Calculated properties

formula, space group, case, theory, remark, result
"one Xe atom on free-standing monolayer h-BN with a 16-atom hole (four rings, fused as in pyrene) whose 10 rim atoms each carry one H", -, "relaxed defect asymmetric between its two sides, one designated the upper", rev-vdW-DF2 on r²SCAN+rVV10 geometries, "r2SCAN+rVV10 missed its lab check on the few such cases measured; partly strain, at r2SCAN+rVV10's lattice constant", barrier to pass through the sheet from its physisorption well on the upper side 0.070 eV
"In-Ga-Zn oxide (amorphous, 1:3:6 metal atomic ratio)", -, "O atom (bonded to 1 Ga and 2 Zn; 2.85 Å from the defect) (the higher in coupling of 2 such) at interstitial H (charge -1; as H on metal; nearest metals Zn at 1.6 Å, Zn at 1.9 Å, Zn at 2.7 Å, Ga at 2.9 Å and Zn at 3.3 Å)", HSE06 on r²SCAN geometries, such values missed their lab check; a learned potential made the glass; usually not the lowest form at this charge; includes a lasting rearrangement of the glass, quadrupole coupling C_Q of ¹⁷O 5.20 MHz
"the aqueous conversion of [TiF4(OH)(H2O)]²⁻ (octahedral, doublet) to [TiF4(OH)]²⁻ (trigonal bipyramidal, doublet)", -, balanced by liquid water, ωB97M-V/SMD//B3LYP-D4 with no outer waters, not checked against measurements, standard Gibbs energy change at 25 °C 0.8 kJ/mol
HfZrO4, Pc, "Ga on Hf's site next to Sc on Hf's site, polar orthorhombic phase, Hf and Zr in alternate (001) planes, charge -1, spin 1/2, about C1 symmetry, nucleus: Hf with 7 O at 2.03 to 2.31 Å, 4.7 Å from the atom with the most spin", PBEsol on HSE06 geometries, this charge is never the stable one, net spin on the atom (in its Voronoi cell) 0.001 electrons